Simulation summary

r2SCAN + T-matrix and Boltzmann transport predicts that Pt substituting for C (Pt_{C}) in 4H-SiC (space group P6₃mc) (4H polytype, quasi-cubic C site, charge q = 0, defect density 1 × 10²⁰ cm⁻³, orientation-averaged) (remark: this method missed its lab check) has a lattice thermal conductivity at 300 K with defect scattering from the mass difference only of 131 W/m·K and a phonon thermal conductivity at 300 K with defect-induced force-constant changes but no mass difference of 224 W/m·K.